amorphous indium zinc oxide with an atomic In:Zn ratio of 1:1, Zn atom (bonded to 4 O; 3.14 Å from the defect) at interstitial H (charge -1; as H on metal; nearest metals Zn at 1.7 Å, Zn at 1.8 Å, Zn at 2.8 Å, Zn at 3.1 Å and In at 3.5 Å)
functional: LAK on r2SCAN geometries
remark: such values missed their lab check; a learned potential made the glass; usually not the lowest form at this charge
quadrupole coupling C_Q of ⁶⁷Zn: 12.6 MHz

amorphous indium zinc oxide with an atomic In:Zn ratio of 2:1, Zn atom (bonded to 4 O; 3.65 Å from the defect) at an O vacancy holding one H (charge +1; as H on metal; the missing O was bonded to 3 In; nearest metals In at 1.7 Å, In at 2.0 Å, In at 3.3 Å, Zn at 3.5 Å and In at 3.6 Å)
functional: LAK on r2SCAN geometries
remark: such values missed their lab check; a learned potential made the glass; includes a lasting rearrangement of the glass
quadrupole coupling C_Q of ⁶⁷Zn: 21.7 MHz

amorphous In-Ga-Zn oxide (In:Ga:Zn = 2:1:3), Zn atom (bonded to 4 O; 3.35 Å from the defect) at an O vacancy holding two H (charge +2; as one H on metal and a hydroxyl; the missing O was bonded to 4 In; nearest metals In at 2.2 Å, In at 2.2 Å, In at 2.5 Å, Zn at 3.0 Å and In at 3.1 Å)
functional: LAK on r2SCAN geometries
remark: such values missed their lab check; a learned potential made the glass; includes a lasting rearrangement of the glass
quadrupole coupling C_Q of ⁶⁷Zn: 20.8 MHz

amorphous indium zinc oxide with an atomic In:Zn ratio of 1:3, Zn atom (bonded to 4 O; 2.91 Å from the defect) at interstitial H (charge -1; as a hydroxyl; nearest metals Zn at 2.3 Å, Zn at 2.5 Å, Zn at 2.7 Å, In at 2.7 Å and In at 2.7 Å)
functional: HSE06 on r2SCAN geometries
remark: such values missed their lab check; a learned potential made the glass; it may ionize in a larger cell; metals trap two of the electrons, and in HSE06 such forms are almost never as stable as charge +1
quadrupole coupling C_Q of ⁶⁷Zn: 30.6 MHz

amorphous 1:1:2 indium-gallium-zinc oxide, Zn atom (bonded to 4 O at 1.96 to 2.03 Å), quenched sample no. 7, free of defects
functional: r2SCAN with semicore states
remark: such values missed their lab check; a learned potential made the glass
quadrupole coupling C_Q of ⁶⁷Zn: 15.6 MHz

amorphous indium zinc oxide with an atomic In:Zn ratio of 1:5, Zn atom (bonded to 4 O at 1.94 to 2.02 Å) (the higher in coupling of 2 such), quenched sample no. 4, free of defects
functional: LAK on r2SCAN geometries
remark: such values missed their lab check; a learned potential made the glass; the sign means little, as η is near 1
quadrupole coupling C_Q of ⁶⁷Zn: 22.3 MHz

amorphous In-Ga-Zn oxide (In:Ga:Zn = 1:3:2), Zn atom (bonded to 4 O; 2.87 Å from the defect) at interstitial H (charge +1; as a hydroxyl; nearest metals Ga at 2.4 Å, In at 2.6 Å, Ga at 2.7 Å, Zn at 2.9 Å and Ga at 3.2 Å)
functional: LAK on r2SCAN geometries
remark: such values missed their lab check; a learned potential made the glass
quadrupole coupling C_Q of ⁶⁷Zn: 14.0 MHz

amorphous gallium zinc oxide with an atomic Ga:Zn ratio of 1:1, Zn atom (bonded to 4 O; 3.54 Å from the defect) at an O vacancy holding two H (charge 0; as two H on metals; the missing O was bonded to 2 Ga and 1 Zn; nearest metals Ga at 1.7 Å, Ga at 2.0 Å, Zn at 2.4 Å, Zn at 3.0 Å and Zn at 3.3 Å)
functional: LAK on r2SCAN geometries
remark: such values missed their lab check; a learned potential made the glass
quadrupole coupling C_Q of ⁶⁷Zn: 25.6 MHz